HSE predicts that Cs2NaGaF6 (Fm-3m) has a calculated VBM–CBM gap of 8.4 eV.